At the DFT-LDA level, C8H6N2O2Se4 in P-1 (+1.6% biaxial strain in the (100) plane) (remark: doubtful) shows a CBM effective mass of 0.72 mₑ. According to DFT (r2SCAN), Rb<sub>2</sub>Hg<sub>3</sub>Ti<sub>2</sub>S<sub>8</sub> in P-1 (remark: doubtful) has a CBM effective mass of 2.19 mₑ. According to HSE06+D3, C<sub>13</sub>H<sub>12</sub>N<sub>2</sub>O<sub>2</sub> in P-1 (remark: doubtful) has a CBM effective mass of 7.92 mₑ. According to r2SCAN+rVV10, Mo3Se2S2Te2 in Cm (at 1.5 GPa) (remark: doubtful) has a CBM effective mass of 0.62 mₑ. At the r2SCAN+D3(BJ) level, carbon bisulfide in Cmce (P = 1 GPa) (remark: doubtful) shows a CBM effective mass of 0.84 mₑ. At the DFT (r2SCAN) level, LaLuO3 in P3m1 shows a CBM effective mass of 1.16 mₑ. At the GLLB-SC level, Y<sub>2</sub>SeO<sub>6</sub> in I-42m (biaxial ε<sub>∥</sub> = -3%, (110) plane) shows a CBM effective mass of 0.90 mₑ. According to TASK, Cu<sub>2</sub>InGaS<sub>4</sub> in I-42m (P = 1.5 GPa) has a CBM effective mass of 0.21 mₑ. At the TASK level, CsHgN<sub>3</sub>O<sub>6</sub> in R3 (biaxial ε<sub>∥</sub> = -3%, (0001) plane) shows a CBM effective mass of 0.40 mₑ. At the DFT (PBEsol) level, SrLa<sub>2</sub>ZrO<sub>6</sub> in R-3 shows a CBM effective mass of 0.54 mₑ. At the DFT (PBEsol) level, yttrium(III) fluoride in Pmmn shows a CBM effective mass of 2.48 mₑ. According to rVV10, GaSF in P3m1 has a CBM effective mass of 0.26 mₑ. At the rev-vdW-DF2 level, ScAlTe3 in Cmc21 shows a CBM effective mass of 0.54 mₑ. According to BEEF-vdW, RaPdCl<sub>6</sub> in R-3m (remark: doubtful) has a CBM effective mass of 0.64 mₑ. According to r2SCAN+D3(BJ), ethenetetracarbonitrile in P2<sub>1</sub>/c (biaxial ε<sub>∥</sub> = +1.6%, (010) plane) has a CBM effective mass of 1.43 mₑ. At the rVV10 level, C20H46N2O2Zn2 in P-1 (remark: doubtful: the cell isn't fully relaxed) shows a CBM effective mass of 1.20 mₑ.